Calculated properties

Calculations on Ca₃SnO(110) contacted by TaSi₂(101̄0), coincidence cell 2 with r²SCAN+rVV10 with HSE06 band edges (remark: this method failed a lab check: a barrier's change between two metals on one substrate) yield a φ_Bn of 0.521 eV and a φ_Bp of -0.280 eV.

With r²SCAN+rVV10, we obtain for a ZnSiN₂(010)/Cr₂O₃(011̄2) junction a W_sep of 3.41 J/m², a shortest distance across the interface of 1.74 Å and an interface dipole barrier of 0.606 eV.

Calculations on TeO₂(110) contacted by NiGe(101) with r²SCAN+rVV10 with HSE06 band edges (remark: this method failed a lab check: a barrier's change between two metals on one substrate) yield a φ_Bn of 2.12 eV and a φ_Bp of 2.01 eV.

With r²SCAN+rVV10 with HSE06 band edges, we obtain for P2/c GdTaO4(11-1) on I4/mmm Ca4Bi2O(001) (remark: 4f levels left out) a VBO (GdTaO₄ relative to Ca₄Bi₂O) of -4.92 eV and a CBO (GdTaO₄ relative to Ca₄Bi₂O) of -0.244 eV.

With r²SCAN+rVV10 with HSE06 band edges, we obtain for I4/mmm Bi2O2Se(103) on Imma MgB7(010) a VBO (Bi₂O₂Se relative to MgB₇) of -0.206 eV and a CBO (Bi₂O₂Se relative to MgB₇) of -1.41 eV.

With r²SCAN+rVV10, we obtain for a LaOF(100)/Cu₂GeSe₃(010) junction a W_sep of 1.25 J/m², a shortest distance across the interface of 1.82 Å and an interface dipole barrier of -3.00 eV.

With r²SCAN with HSE06 band edges, we obtain for the InGaAs₂(001)–W interface (remark: this method failed a lab check: a barrier's change between two contacts on one III–V crystal; this method failed a lab check: a barrier's change between two nitrides or other such compounds on Si or Ge) a φ_Bn of -0.0969 eV and a φ_Bp of 0.616 eV.

With r2SCAN, we obtain for W₃Ni on an amorphous Al₂O₃ substrate (remark: a learned potential made the glass; this method failed a lab check: effective work function on HfO₂) an effective work function (EWF) of 4.16 eV.

Calculations on BiTaO₄(110)/AlGaN₂(010) [wurtzite (10-10)], coincidence cell 2 with r²SCAN+rVV10 with HSE06 band edges yield a VBO (BiTaO₄ relative to AlGaN₂) of -1.04 eV and a CBO (BiTaO₄ relative to AlGaN₂) of -1.22 eV.

With r²SCAN+rVV10, we obtain for the TiN(001)–BaO-terminated BaZrO₃(001) interface (remark: this method failed a lab check: a work of adhesion's change between two substrates) a W_sep of 0.650 J/m², an effective work of adhesion min(W_sep, 2γ_metal) of 0.652 J/m² and an equilibrium contact angle of 129 degrees.

With r²SCAN+rVV10, we obtain for a BaMg₂P₂(101̄1)/CuGaSe₂(103) junction a W_sep of 0.727 J/m², a shortest distance across the interface of 2.22 Å and an interface dipole barrier of -1.59 eV.

Calculations on B2 RuGa (Pm3̄m, No. 221) (partner: MgO(001), face: (1 0 0)) with PBEsol yield a W_ad on MgO(001) (DFT-PBEsol) of 2.09 J/m² and a PBEsol wetting ratio with MgO(001) of 0.40.

With r²SCAN+rVV10 with HSE06 band edges, we obtain for MgPdF₆(0001)/SiO₂(101) (P4₁2₁2) a VBO (MgPdF₆ relative to SiO₂) of 0.000428 eV and a CBO (MgPdF₆ relative to SiO₂) of -3.32 eV.

With r²SCAN+rVV10 with HSE06 band edges, we obtain for a vertical MgBr₂/BiITe heterostructure of monolayers (remark: this method failed a lab check: barrier for holes) a VBO (BiITe relative to MgBr₂) of 2.29 eV.

With r²SCAN+rVV10, we obtain for Fm-3m Al(100) on Cmc21 Cs2S3(110) a shortest distance across the interface of 2.27 Å and an interface dipole barrier of 0.947 eV.

With r²SCAN+rVV10, we obtain for a BaNb₇O₉(001)/Mo₂N(001) junction a W_sep of 3.05 J/m², a shortest distance across the interface of 2.10 Å and a Φ(BaNb₇O₉) − Φ(Mo₂N) of -0.590 eV.

Calculations on a ZrW₂(100)/Cu(100) junction, coincidence cell 3 with r²SCAN+rVV10 yield a W_sep of 3.81 J/m², a shortest distance across the interface of 2.48 Å and a Φ(ZrW₂) − Φ(Cu) of -0.476 eV.

With r²SCAN+rVV10, we obtain for a NbTe₂(201̄)/Ru(101̄1) junction a W_sep of 2.06 J/m², a shortest distance across the interface of 2.59 Å and a Φ(NbTe₂) − Φ(Ru) of -0.0131 eV.

Calculations on In0.125Al0.6875Ga0.1875P/Al0.875Ga0.125As0.9375P0.0625 on In0.25Ga0.75P(001) with HSE06 with spin–orbit coupling yield a CBO (Al₀.₈₇₅Ga₀.₁₂₅As₀.₉₃₇₅P₀.₀₆₂₅ relative to In₀.₁₂₅Al₀.₆₈₇₅Ga₀.₁₈₇₅P) of 0.107 eV, a VBO (In₀.₁₂₅Al₀.₆₈₇₅Ga₀.₁₈₇₅P relative to Al₀.₈₇₅Ga₀.₁₂₅As₀.₉₃₇₅P₀.₀₆₂₅) of -0.424 eV, a theoretical energy gap of In₀.₁₂₅Al₀.₆₈₇₅Ga₀.₁₈₇₅P of 2.14 eV and a theoretical energy gap of Al₀.₈₇₅Ga₀.₁₂₅As₀.₉₃₇₅P₀.₀₆₂₅ of 1.82 eV.

Calculations on BP(110)/cubic PbTiO₃(110) with r²SCAN+rVV10 with HSE06 band edges yield a VBO (BP relative to PbTiO₃) of 1.90 eV and a CBO (BP relative to PbTiO₃) of 1.14 eV.

With r²SCAN+rVV10, we obtain for InSe on ZrNCl an interlayer binding energy of 11.5 meV/Å^2, an interlayer distance of 3.46 Å and an interfacial dipole step ΔV of 0.0664 eV.

Calculations on La2Zr2O7 (Fd-3m) (start: r²SCAN) with G0W0@r²SCAN yield a min. E_g^dir (G0W0, r2SCAN start) of 6.05 eV and a r2SCAN-based G0W0 direct–fundamental gap difference of 0.03 eV.

With a dielectric-dependent hybrid with spin–orbit coupling, we obtain for the β-(Al0.75Ga0.25)2O3/β-AlGaO3 heterojunction, strained to β-(Al0.75Ga0.25)2O3 (001) (remark: this method failed a lab check: barrier for holes) a VBO (β-(Al0.75Ga0.25)2O3 relative to β-AlGaO3) of -0.165 eV.

Calculations on Im-3m K(110) on C2/c Bi2Se3O10(11-1), fit 2 with r²SCAN+rVV10 (remark: this method failed a lab check: work of separation) yield a W_sep of 1.85 J/m².

Calculations on a MoN(101̄0)/InGaP₂(001) [zincblende (100)] junction with r²SCAN+rVV10 (remark: this method failed a lab check: work of separation) yield a W_sep of 2.05 J/m².

Calculations on GdTaO₄(010)/cubic ZnS(110) with r²SCAN+rVV10 with HSE06 band edges (remark: 4f levels left out) yield a VBO (GdTaO₄ relative to ZnS) of -2.26 eV and a CBO (GdTaO₄ relative to ZnS) of -0.0584 eV.

Calculations on NaBr(100)/As₂Se₃(010) with r²SCAN+rVV10 with HSE06 band edges yield a VBO (NaBr relative to As₂Se₃) of -1.33 eV and a CBO (NaBr relative to As₂Se₃) of 2.04 eV.

Calculations on Fm-3m YH2(111) on P-6m2 WC(11-20) with r²SCAN+rVV10 yield a W_sep of 2.50 J/m², a shortest distance across the interface of 1.89 Å and a Φ(YH₂) − Φ(WC) of -1.96 eV.

Calculations on Ba₃V₂O₈(0001)/ZnO(112̄0) with r²SCAN+rVV10 with HSE06 band edges yield a VBO (Ba₃V₂O₈ relative to ZnO) of -0.730 eV and a CBO (Ba₃V₂O₈ relative to ZnO) of 2.09 eV.

Calculations on an Au(100)/AgAlSe₂(110) junction, coincidence cell 3 with r²SCAN+rVV10 (remark: this method failed a lab check: work of separation) yield a W_sep of 1.04 J/m².

With r²SCAN+rVV10 with HSE06 band edges, we obtain for Tm₂O₂S(011̄1)/InTaO₄(010) (remark: 4f levels left out) a VBO (Tm₂O₂S relative to InTaO₄) of 2.02 eV and a CBO (Tm₂O₂S relative to InTaO₄) of 0.798 eV.

With r²SCAN+rVV10, we obtain for a Ba₃P₁₄(101̄)/Si₃Ge(112) [diamond structure (110)] junction a W_sep of 0.619 J/m², a shortest distance across the interface of 2.26 Å and an interface dipole barrier of -1.24 eV.